Calculated properties

Y$_3$InS$_6$ (space group R3) | perturbation theory (r2SCAN) | AMSET input high-frequency relative permittivity 6.1
La$_2$GeS (space group I4$_1$/amd), (101)-oriented surface | DFT (r2SCAN) | workfunction 2.83 eV
ZrTa$_2$N (space group I4/mmm) | DFT (r2SCAN) | mass per unit volume 12.36 g/cm^3 | energy relative to competing phases 21 meV atom⁻¹ | E$_{coh}$ per atom 7.56 eV/atom | total DOS at the Fermi energy 0.40 per eV per atom
CrGeO4 (space group I41md) | DFT (r2SCAN) | calculated band-gap energy 0.00 eV
Ho$_3$PS$_2$ (space group Immm) | DFT (r2SCAN) | mass per unit volume 7.73 g/cm^3 | energy relative to competing phases -3 meV atom⁻¹ | total DOS at the Fermi energy 0.33 per eV per atom
orthorhombic Tl3AlCl6 (space group Cmc21, orthorhombic) | r2SCAN+rVV10 | mass per unit volume 4.40 g/cm^3 | energy relative to competing phases 46 meV atom⁻¹ | E$_{coh}$ per atom 3.33 eV/atom
LaNb$_3$O$_9$ (space group C2/m) | hybrid DFT (HSE06) | V/N 14.0 A^3/atom
LaCu$_4$Al (space group Cmmm) | DFT (r2SCAN) | bulk elastic modulus 103 GPa